Calculated properties

According to DFT-HSE06, ThPO3F3 in Cc has a computed smallest valence-to-conduction band separation at the same k-point of 7.47 eV.